Simulation summary

compound & system & functional & remark & quadrupole coupling eQVzz/h of ⁵⁵Mn [MHz] \\
\hline
silicon & substitutional Mn, charge +1, spin 1, about Td symmetry, nucleus: Mn with 4 Si at 2.48 to 2.49 Å, part of the defect and with the most spin & r²SCAN on HSE06 geometries & not checked against measurements; may be spin-contaminated & 0.00 \\